| formula | symmetry | method | polycrystalline longitudinal elastic wave velocity vl [km/s] | speed of sound (shear waves, polycrystal) [km/s] | θD from elastic constants [K] |
|---|---|---|---|---|---|
| TaNbCo6 | Fm-3m | PET-OMat-S (machine-learned potential) | 5.797 | 3.245 | 469.0 |